Simulation summary

Compound	Symmetry	System	Functional	Remark	Result
HfS (hafnium monosulfide)	I41md	-2% equibiaxial strain in (001)	DFT-r2SCAN	-	volume 16.7 Å³ per atom
Al2ZnSeTe3	P1	uniaxial strain ∥ [001]: -1.5%	DFT-r2SCAN	-	volume 29.1 Å³ per atom
AlNi2Pd	P4/mmm	P = 7.5 GPa	DFT-HSE06	-	volume 12.2 Å³ per atom
TiP2O6F2	P-3m1	-0.75% equibiaxial strain in (0001)	rVV10	without LO-TO splitting	highest zone-center phonon frequency 1123 cm⁻¹
Mo2CaO4	I41/amd	-	PBEsol+U+SOC	-	calculated smallest direct gap 2.196 eV
WV3Si2C2	P3m1	fixed V3WAl2C2 cell	DFT-r2SCAN	-	density of states within about 0.2 eV of the Fermi level 0.798 states/eV per atom
Ir2Ru	P-3m1	-	DFT (LDA)	-	volume 13.5 Å³ per atom
CsAgAlF6	C2	-	SevenNet-l3i5 (machine-learned potential)	doubtful	lowest optical phonon at the zone centre (negative if imaginary) 42.05 cm⁻¹